First-principles data

According to DFT-PBEsol, CaGeN2 [Pna21] has a mh* along the heaviest direction of 7.95 m₀, a hole DOS mass of 7.44 m₀, a vertical energy spacing from the valence band edge to the next band below of 0.02 eV and a minimum splitting between the top two valence bands near the VBM of 0.00 eV. At the r2SCAN+rVV10 with independent particles and HSE06's gap level, ZnP2S3 [P3] shows an ion-clamped dielectric constant within the independent-particle approximation (IPA) of 5.60, an Abbe no. of 17.0, a difference in optical absorption threshold between polarizations of 0.30 eV, a photovoltaic efficiency limit for an absorber thickness of 500 nm of 0.5 % and an absorption coefficient at 589 nm of 0.00 per μm. According to DFT (r2SCAN), tritantalum pentanitride [Cmcm] has a density ρ of 9.95 g/cm^3, an E_hull (compound itself excluded from the hull) of -114 meV per atom and a cohesion energy of 7.25 eV per atom. Experimentally, it has a density of 9.85 g/cm³. According to r2SCAN+D3, Ca3TeBr4 [P-3m1] has a density ρ of 3.64 g/cm^3 and an E_hull (compound itself excluded from the hull) of 6 meV per atom. At the DFT (r2SCAN) level, zinc diphosphide [Pna21] shows a formation energy from the elements of -0.33 eV per atom. In the lab, ZnP2 (phase not stated) shows a formation enthalpy of -24.3 kcal/mol (298 K). According to optB86b-vdW, MgPtI6 [P-31m] has a V/N of 36.4 Å3/atom. At the DFT (r2SCAN) level, Mg6GaAl2 [P-62m] shows a formation energy from the elements of -0.05 eV per atom. According to DFT (r2SCAN), AcB6 [Pm-3m] has a theoretical bandgap of 0.00 eV. At the DFT (r2SCAN) level, CdHTeF [P6cc] shows a density ρ of 4.75 g/cm^3, an E_hull (compound itself excluded from the hull) of 67 meV per atom and a cohesion energy of 2.68 eV per atom. At the r2SCAN, Reuss's bound at 300 K level, MnFeCoSi [F-43m] shows a bulk modulus in the Reuss approximation at T = 300 K from the r2SCAN meta-GGA of 225.2 GPa. At the hybrid DFT (HSE06) level, Sr2Hf(CN2)4 [C2/m] shows a theoretical bandgap of 3.46 eV. At the DFT (r2SCAN) level, Nb3Mo4Pd [Im-3m] (wavelength: 633, thickness: 10) shows a CIE 1976 a,b chroma of 4, a total solar absorptance of a smooth, flat surface of 30 %, a luminous transmittance in daylight (10 nm film) of 18 %, a spectral bandwidth of optical hyperbolicity of 0.00 eV, a reflectance difference between polarizations at 633 nm of 0 points and a volume-normalized absorption cross-section of a small spherical particle in water, averaged over λ = 400–700 nm of 11.1 μm² per μm³. According to DFT-PBEsol, HfCu2 [I4/mmm] has a ρph(300 K) along the most conductive axis of 29.30 μΩ-cm, a maximum-to-minimum directional resistivity ratio of 2.09, a ρph(77 K) from Ziman's resistivity formula of 6.97 μΩ-cm, a temperature coefficient of the phonon-limited resistivity at 300 K of 0.35 % per K, an electron momentum relaxation time at 300 K (Drude model) of 13.8 fs and a Drude plasma frequency ωp from PBEsol of 3.17 eV. According to r2SCAN, from the Fermi surface, InTaS2 [P-6m2] has an average plasma frequency of 3.69 eV. At the r2SCAN+rVV10 level, S3O8 [P1] shows an E_hull (compound itself excluded from the hull) of 35 meV per atom. At the DFT (r2SCAN) level, LaCd2SbO6 [P-1] shows an electron density-of-states effective mass of 0.30 m₀, an effective electron mass mn* in the direction of lowest mass of 0.30 m₀, a m*e along the heaviest axis of 0.32 m₀, an energy separation to the next conduction band at the CBM of 2.72 eV, a hole DOS mass of 2.17 m₀ and a minimum eigenvalue of the hole effective-mass tensor of 1.03 m₀. According to PBEsol, from the optical spectrum, Li2AgSn2 [I41/amd] (wavelength: 633, thickness: 10) has a Drude plasma energy ħω_p of 4.49 eV. According to r2SCAN+rVV10, ytterbium dichloride [Pnnm] has a theoretical bandgap of 1.03 eV. At the DFT (r2SCAN) level, MgTcB4 [Immm] shows a density ρ of 5.29 g/cm^3, a cohesion energy of 5.72 eV per atom and a total density of states (TDOS) at EF of 0.24 per eV per atom. At the DFT (r2SCAN) level, CsGaSiO4 [Pna21] shows a magnetic moment of 0.00 Bohr magnetons per atom. At the hybrid DFT (HSE06) level, ordered Na0.5Li0.5Br [Pmc21] shows a theoretical minimum direct energy gap of 5.59 eV. At the r2SCAN+D4 level, CuTeSeCl [P21/c] shows a formation energy from the elements of -0.39 eV per atom. According to DFT (r2SCAN), Ti2Ni3Pt3 [P63/mmc] has a V/N of 13.4 Å3/atom. At the DFT (r2SCAN) level, ordered K0.5Na0.5IO3 [P21/c] shows a density ρ of 4.03 g/cm^3, an E_hull (compound itself excluded from the hull) of 23 meV per atom and a cohesion energy of 3.10 eV per atom. According to DFT (r2SCAN), half-Heusler LiMgSb has an ε(0) of 24.5. According to DFT (r2SCAN), AgTeS [Pmn21] has a V/N of 24.6 Å3/atom. At the DFT (r2SCAN) level, lanthanum orthotantalate [C2/c] shows a bulk elastic modulus of 137 GPa. According to DFT (r2SCAN), FeGeSe2 [Pmn21] has a highest magnetic moment on any atom of 3.10 μ_B, a spontaneous magnetization of 0.00 T and a magnetic energy difference ΔE = E_other − EFM (lowest-energy other order) of -278.1 meV per magnetic atom. According to DD-RSH-CAM, wurtzite beryllium monosulfide [P63mc] has a theoretical DD-RSH-CAM minimum direct gap minus fundamental gap of 1.61 eV. According to DFT (r2SCAN), Ce2ON2 [P-3m1] has a rigidity modulus of 56 GPa and a Young's modulus E of 148 GPa. According to DFT (r2SCAN), strontium disulfide [I4/mcm] has a formation energy from the elements of -1.62 eV per atom. At the DFT (r2SCAN) level, BiPtSe [P213] shows a spectral bandwidth of optical hyperbolicity of 0.00 eV, a CIE 1976 a,b chroma of 2, a CIE L* of 76, a CIELAB a* of -1, a yellowness (b*) of 2 and a plasma energy (minimum over polarisation directions) of 3.42 eV.